The point defect Sb_{Te} in Ta₆O₁₉Te₂ (P6₃/m, no. 176) (at the defect's most favorable μ limit) was studied in r²SCAN+rVV10 with HSE06 band edges, where its formation energy with Fermi level in mid gap equals 0.97 eV.